Within r2SCAN molecular dynamics, a recoiling S atom in WS2 (2H polytype, bonded to 3 W, 150-atom cell at 0 K, at r2SCAN+rVV10's lattice, kicked along [-0.11 -0.89 1 -0.55], 104° from pointing at a bonded neighbour, on a line that passes 1.1 Å from the S atom 4.7 Å ahead) (remark: not checked against measurements; from the kinematics of one head-on collision with a free atom) is found to have a kinematic threshold energy Eth of incident H ions for any lasting lattice damage of 127 eV, a kinematic threshold energy Eth of incident He ions for any lasting lattice damage of 38.0 eV, a kinematic threshold energy Eth of incident B ions for any lasting lattice damage of 19.9 eV, a kinematic threshold energy Eth of incident F ions for any lasting lattice damage of 16.1 eV, a kinematic threshold energy Eth of incident Ar ions for any lasting lattice damage of 15.2 eV and a kinematic threshold energy Eth of incident As ions for any lasting lattice damage of 17.9 eV.

C replacing O (C_O) in corundum (aluminum oxide) (net magnetization 0 μB (q = +6), 1 μB (q = +5), metastable geometry for q = +6) was studied in r²SCAN (remark: it has rearranged away from the named sites; one charge is never the lowest (negative U); the same atoms are lower as another defect; an unsure charge correction; such energies were too low in their lab check), where its classical (Franck-Condon) emission energy for radiative electron capture at charge +6 equals 4.62 eV and its E_opt (vertical), hole photoionization to the valence band from charge +6 equals 2.53 eV.